Sn2Ge2SSe3 (space group #6) | rev-vdW-DF2 | orientationally averaged effective hole mass (harmonic average) 0.403 mₑ | G_VRH 16.96 GPa | E_VRH 42.45 GPa | ν (Hill average) 0.252
Au3Rb2Cs (space group #123) | LDA | orientationally averaged effective hole mass (harmonic average) 0.162 mₑ
BiLuSr2O6 (space group #225) | LDA (remark: doubtful) | orientationally averaged effective hole mass (harmonic average) 0.870 mₑ
Rb2Li2SeTe (space group P4mm) | MVS (remark: doubtful) | orientationally averaged effective hole mass (harmonic average) 0.912 mₑ
ordered Rb0.5K1.5Po (space group #115) | HLE17 (remark: doubtful) | orientationally averaged effective hole mass (harmonic average) 3.546 mₑ
IrZrLiSi (space group #216) | GGA-PBEsol | orientationally averaged effective hole mass (harmonic average) 0.675 mₑ | G_VRH 80.54 GPa | E_VRH 208.9 GPa | elastic stiffness coefficient c11 244.3 GPa | elastic stiffness coefficient c12 134.7 GPa
TlMgLiF4 (space group #107) | r²SCAN | orientationally averaged effective hole mass (harmonic average) 1.270 mₑ
Na2CsBN2 (space group #139) | TASK (remark: doubtful) | orientationally averaged effective hole mass (harmonic average) 3.597 mₑ
CaPbSeO6 (space group P312) | SOGGA11 | orientationally averaged effective hole mass (harmonic average) 4.803 mₑ
ordered Ba0.8Ca0.2S (space group #139) | GGA-PBEsol | orientationally averaged effective hole mass (harmonic average) 0.592 mₑ | G_VRH 27.05 GPa | E_VRH 68.24 GPa | elastic stiffness coefficient c11 81.48 GPa | elastic stiffness coefficient c12 43.33 GPa
ordered HgAs1.5P0.5 (space group #7) | GGA-PBEsol (remark: doubtful) | orientationally averaged effective hole mass (harmonic average) 0.500 mₑ
Na3H2F (space group #164) | PBEsol+D3(BJ) (remark: doubtful) | orientationally averaged effective hole mass (harmonic average) 2.108 mₑ
BiAsTe3 (space group #11) | MVS | orientationally averaged effective hole mass (harmonic average) 0.497 mₑ
CsIrSe2 (space group P-3m1) | GGA-PBEsol | orientationally averaged effective hole mass (harmonic average) 0.815 mₑ | G_VRH 34.58 GPa | E_VRH 87.84 GPa | elastic stiffness coefficient c11 126.9 GPa | elastic stiffness coefficient c12 43.57 GPa
LuHOSe (space group #11) | r²SCAN+D3(BJ) (remark: doubtful) | orientationally averaged effective hole mass (harmonic average) 0.765 mₑ
ZrCdSeO6 (space group #149) | LDA+U | orientationally averaged effective hole mass (harmonic average) 2.722 mₑ | G_VRH 44.98 GPa | E_VRH 121.5 GPa | elastic stiffness coefficient c11 274.5 GPa | elastic stiffness coefficient c12 164.4 GPa
Zn4SSe2Te (space group #25) | HSE06 (remark: doubtful) | orientationally averaged effective hole mass (harmonic average) 0.443 mₑ
La2K2SSe3 (space group #156) | HSE06 (remark: doubtful) | orientationally averaged effective hole mass (harmonic average) 0.744 mₑ
ordered Mg0.25Hg0.75O (space group #63) | rev-vdW-DF2 | orientationally averaged effective hole mass (harmonic average) 4.466 mₑ
ZrMgSiO5 (space group #9) | r²SCAN (remark: doubtful) | orientationally averaged effective hole mass (harmonic average) 4.232 mₑ
CdPbSnO2Cl2 (space group #8) | r²SCAN+rVV10 | orientationally averaged effective hole mass (harmonic average) 1.469 mₑ | highest Γ-point phonon frequency of the simulation cell 473.4 1/cm | enthalpy of mixing ΔH_mix from the C2/m end members Sn2CdO2Cl2 and Pb2CdO2Cl2 -6.022 meV atom⁻¹
ZrHf2SeS5 (space group #8) | GGA-PBEsol | orientationally averaged effective hole mass (harmonic average) 0.539 mₑ | G_VRH 32.41 GPa | E_VRH 79.22 GPa | highest Γ-point phonon frequency of the simulation cell 387.9 1/cm | enthalpy of mixing ΔH_mix from the Cm end members Hf2ZrS6 and Hf2ZrSe6 0.329 meV atom⁻¹ | ν (Hill average) 0.222
Zn2HgBeMg2Te4S2 (space group #1) | r²SCAN | orientationally averaged effective hole mass (harmonic average) 0.350 mₑ | highest Γ-point phonon frequency of the simulation cell 500.7 1/cm | enthalpy of mixing ΔH_mix from the C2 end members Mg2BeHgZn2Te6 and Mg2BeHgZn2S6 13.67 meV atom⁻¹
Cs2KRbAg2Sb2 (space group Pm) | GGA-PBEsol (remark: doubtful) | orientationally averaged effective hole mass (harmonic average) 5.805 mₑ
TlSbTeO6 (space group #149) | r²SCAN | orientationally averaged effective hole mass (harmonic average) 0.805 mₑ
Al2YSc3N6 (space group #164) | vdW-DF2 | orientationally averaged effective hole mass (harmonic average) 0.455 mₑ
CsMg4SbBi2 (space group #123) | LDA | orientationally averaged effective hole mass (harmonic average) 0.228 mₑ | G_VRH 16.13 GPa | E_VRH 39.91 GPa | elastic stiffness coefficient c11 61.81 GPa | elastic stiffness coefficient c12 11.10 GPa
TiBa2OS3 (space group #71) | r²SCAN+D3(BJ) | orientationally averaged effective hole mass (harmonic average) 0.632 mₑ
PtSrSO6 (space group #149) | GGA-PBEsol | orientationally averaged effective hole mass (harmonic average) 4.126 mₑ | G_VRH 53.92 GPa | E_VRH 141.4 GPa | elastic stiffness coefficient c11 267.9 GPa | elastic stiffness coefficient c12 143.5 GPa
Sc3LaO6 (space group #146) | r²SCAN+D3(BJ)-ATM (remark: doubtful) | orientationally averaged effective hole mass (harmonic average) 2.202 mₑ
MgCd2Zn3Se6 (space group Cm) | GGA-PBEsol | orientationally averaged effective hole mass (harmonic average) 0.255 mₑ | G_VRH 20.25 GPa | E_VRH 54.21 GPa | ν (Hill average) 0.339 | isotropic aggregate VP 4.025 km s⁻¹
GaInLi2Se4 (space group #121) | GGA-PBEsol (remark: doubtful) | orientationally averaged effective hole mass (harmonic average) 0.413 mₑ